DFT results

Q: What does DFT (PBEsol) give for fcc Cu symmetric tilt Σ5 (310)/[001] GB with Ge solute (1 solute atom per 0.81 nm²) (remark: the same calculation in r2SCAN missed its lab check)?
A: The minimum segregation energy over all sites, relative to a substitutional site in bulk Cu (negative if bound) is -0.38 eV.